At the DFT-PBEsol level, MgGeO3 (No. 12) shows a minimum distance from Mg to any other atom of 1.916 Å.